Calculated properties

La2Pd6SbP (space group #59) was studied in r²SCAN, where its states at the Fermi level per eV per atom of its element (La 5d) equals 0.58, its states at the Fermi level per eV per atom of its element (La 4f) equals 0.050, its states at the Fermi level per eV per atom of its element (Pd 4d) equals 0.17, its states at the Fermi level per eV per atom of its element (Sb 5s) equals 0.071, its states at the Fermi level per eV per atom of its element (Sb 5p) equals 0.31 and its states at the Fermi level per eV per atom of its element (P 3p) equals 0.22.